Calculated properties

Z-phase CrNbN, neutral N vacancy (V_{N}), vs. pure elements, 24 atoms/cell | r²SCAN+SOC | formation energy: 2.92 eV
Sr3Au9Ag2 intermetallic (C2/m, monoclinic), neutral B interstitial defect (B_{i}), vs. pure elements, 28 atoms/cell | MS-B86bl (remark: doubtful: it includes the strain energy of another functional's geometry) | formation energy: 1.69 eV
zirconium nickel indium selenide ZrNiInSe3 (Cmcm, orthorhombic), neutral antisite Ni on the Zr sublattice (Ni_{Zr}), vs. pure elements, 36 atoms/cell | r²SCAN | formation energy: 4.63 eV
In3GaSb4 (Pmm2), neutral Sb interstitial, 32-atom cell, from the pure elements | PET-OMAD-S (machine-learned potential) | formation energy: 2.26 eV
Cd2Rb2SSe2 (C2/m, monoclinic), neutral antisite S on the Se sublattice (S_{Se}), vs. pure elements, 28 atoms/cell | PET-OMat-S+D3(BJ) (machine-learned potential) | formation energy: -0.14 eV
titanium tantalum niobium carbide Ti2TaNbC4 (Pmmm, orthorhombic), neutral antisite Ta on the Ti sublattice (Ta_{Ti}), vs. pure elements, 32 atoms/cell | OFR2 (remark: doubtful: it includes the strain energy of another functional's geometry) | formation energy: 0.67 eV
Ti8C3N4 (C2/m, monoclinic), neutral Ti vacancy (V_{Ti}) (next to 3 C and 2 N), vs. pure elements, 30 atoms/cell | optB88-vdW (remark: doubtful: it includes the strain energy of another functional's geometry) | formation energy: 5.33 eV
Ca5Au2Sn (Fmmm), neutral Sn-on-Ca antisite (site 1 of 3), 32-atom cell, from the pure elements | r²SCAN | formation energy: 0.03 eV
Sc6Ag5Cu intermetallic (Immm, orthorhombic), neutral O interstitial defect (O_{i}), vs. pure elements, 24 atoms/cell | HSE06 (remark: doubtful: it includes the strain energy of another functional's geometry) | formation energy: -4.30 eV
Ta3W5 intermetallic (Im-3m, cubic), neutral N interstitial defect (N_{i}), 32-atom cell, W-rich growth conditions | r²SCAN+SOC (remark: doubtful: it includes the strain energy of another functional's geometry) | formation energy: -0.63 eV
Au7Ag2 intermetallic (P-31m, trigonal), neutral Ar interstitial defect (Ar_{i}), 27-atom cell, Au-rich growth conditions | PET-OMAD-S (machine-learned potential) | formation energy: 8.52 eV
tantalum tungsten molybdenum sulfide TaW2MoS8 (P1, triclinic), neutral S vacancy (V_{S}) (site 6 of 8), vs. pure elements, 24 atoms/cell | rVV10 | formation energy: 2.99 eV
CoGeTe (Pbca, orthorhombic), neutral antisite Te on the Co sublattice (Te_{Co}), vs. pure elements, 24 atoms/cell | WC (remark: doubtful: it includes the strain energy of another functional's geometry) | formation energy: 2.95 eV
GaGeSb (P-3m1, trigonal), neutral Sb vacancy (V_{Sb}), vs. pure elements, 24 atoms/cell | PBEsol | formation energy: 2.14 eV
Pb2SeTe (I41/amd), neutral Se vacancy, 32-atom cell, from the pure elements | PET-OMat-S (machine-learned potential) | formation energy: 2.23 eV
Sc6ZrSe8 (I4/mmm), neutral Zr interstitial, 30-atom cell, from the pure elements | SCAN (remark: doubtful: it includes the strain energy of another functional's geometry) | formation energy: 0.60 eV